double perovskite NiMnIn2O6 / r2SCAN+U / bulk modulus 194 GPa
Ga1 La2 Li2 Y4 [I4/mmm] / r2SCAN / bulk modulus 32 GPa
Ag1 Al1 Se4 Zn2 [I-42m] / r2SCAN / bulk modulus 63 GPa
boron trioxide (B2O3) [Cc] / r2SCAN / bulk modulus 190 GPa [measured: B2O3 (amorphous): bulk modulus 12.1 GPa (293 K)]